First-principles data

InAu4La2Si3 (P-4m2) / DFT (r2SCAN) / resistivity times mean free path along worst axis: 30.5 ×10⁻¹⁶ Ω m²
SnAgBa4 (C2/c) / DFT (r2SCAN) / resistivity times mean free path along worst axis: 160 ×10⁻¹⁶ Ω m²
Sr3Ag4In2 (C2/m) / DFT (r2SCAN) / resistivity times mean free path along worst axis: 33.8 ×10⁻¹⁶ Ω m²
Ga4La (Imma) / DFT (r2SCAN) / resistivity times mean free path along worst axis: 18.5 ×10⁻¹⁶ Ω m²
CaNi2Zn3 (P6/mmm) / DFT (r2SCAN) / resistivity times mean free path along worst axis: 16.9 ×10⁻¹⁶ Ω m²
SnAgY (P6_3mc) / DFT (r2SCAN) / resistivity times mean free path along worst axis: 148 ×10⁻¹⁶ Ω m²
Pd3La2 (Cmce) / DFT (r2SCAN) / resistivity times mean free path along worst axis: 31.6 ×10⁻¹⁶ Ω m²
AlZr3N (Cmcm) / DFT (r2SCAN) / resistivity times mean free path along worst axis: 57.2 ×10⁻¹⁶ Ω m²
Al2Ga9Mg3 (Immm) / DFT (r2SCAN) / resistivity times mean free path along worst axis: 14.8 ×10⁻¹⁶ Ω m²
Al3GaSc4 (R-3m) / DFT (r2SCAN) / resistivity times mean free path along worst axis: 21.7 ×10⁻¹⁶ Ω m²
ZnMg2Sr3 (P4/mmm) / DFT (r2SCAN) / resistivity times mean free path along worst axis: 17.1 ×10⁻¹⁶ Ω m²
In3Cu8Zr (R3m) / DFT (r2SCAN) / resistivity times mean free path along worst axis: 24.4 ×10⁻¹⁶ Ω m²
La4CO3 (P2/c) / DFT (r2SCAN) / resistivity times mean free path along worst axis: 19.5 ×10⁻¹⁶ Ω m²
Sn8Au5Pd (I-4) / DFT (r2SCAN) / resistivity times mean free path along worst axis: 16.9 ×10⁻¹⁶ Ω m²
AgRu5Y6 (Immm) / DFT (r2SCAN) / resistivity times mean free path along worst axis: 13.5 ×10⁻¹⁶ Ω m²
La2Pd4Pt2P (I4/mmm) / DFT (r2SCAN) / resistivity times mean free path along worst axis: 43.2 ×10⁻¹⁶ Ω m²
Ir4RhTa5 (P4/mmm) / DFT (r2SCAN) / resistivity times mean free path along worst axis: 9.26 ×10⁻¹⁶ Ω m²
IrSnFeO6 (P-31c) / r2SCAN+U / resistivity times mean free path along worst axis: 315 ×10⁻¹⁶ Ω m² / spin polarisation of current: 100 %
In5Ag5Mg2 (Pmmm) / DFT (r2SCAN) / resistivity times mean free path along worst axis: 17.5 ×10⁻¹⁶ Ω m²
Ir4HfLa2Ge3 (P-4m2) / DFT (r2SCAN) / resistivity times mean free path along worst axis: 38.2 ×10⁻¹⁶ Ω m²
InSc3N2 (P6_3/mmc) / DFT (r2SCAN) / resistivity times mean free path along worst axis: 168 ×10⁻¹⁶ Ω m²
NiCa5 (Pnma) / DFT (r2SCAN) / resistivity times mean free path along worst axis: 31.5 ×10⁻¹⁶ Ω m²
Al4CuY3 (Pmmn) / DFT (r2SCAN) / resistivity times mean free path along worst axis: 29.0 ×10⁻¹⁶ Ω m²
ZnCu2SbS4 (I-42m) / DFT (r2SCAN) / resistivity times mean free path along worst axis: 69.7 ×10⁻¹⁶ Ω m²